Computed values

Crystal  Space group  Method  Arithmetic mean of the Voigt and Reuss shear moduli [GPa]  Hill-averaged Young's modulus [GPa]  Polycrystalline Poisson's ratio ν (Hill average)  Longitudinal wave speed cL in a polycrystal [km/s]  Shear sound speed (polycrystalline) [km/s]  Elastic-constant Debye temperature TD [K]
Pb2SeO4F2  C2/c  SevenNet-0 (machine-learned potential)  12.08  33.41  0.383  3.034  1.322  176.8